Simulation summary

- GeSiS₄ in I-4, No. 82: WC calculated smallest direct gap 2.225 eV